Calculated properties

interstitial H near the SiO$_{2}$/Si(111) interface, 0.1 Å into the amorphous SiO2 from interface 2, bonded to 2 Si at charge +1, bonded to 1 Si at charge -1 / TASK (remark: one site in one model; the same calculation in HSE06 missed its lab check) / +1/-1 trap level above the silicon valence band edge: 0.66 eV
amorphous multicomponent oxide with In, Ga and Zn cations in a mole ratio of 4:1:1, O atom (bonded to 3 In; to 4 In without the defect; 2.56 Å from the defect) at an O vacancy holding one H (charge -1; as H on metal; the missing O was bonded to 3 In and 1 Ga; nearest metals In at 2.2 Å, In at 2.2 Å, Ga at 2.6 Å, In at 2.9 Å and In at 3.0 Å) / r2SCAN (remark: not checked against measurements; a learned potential made the glass; metals trap two of the electrons, and in HSE06 such forms are almost never as stable as charge +1; includes a lasting rearrangement of the glass; without the cell's charged background, about 0.2 eV higher per unit of positive charge; with the core hole its sign may differ) / initial-state O 1s core-level binding energy shift relative to the O average in the defect-free film: 0.56 eV / initial-state O 1s core-level binding energy shift relative to the same atom in the defect-free structure: -0.06 eV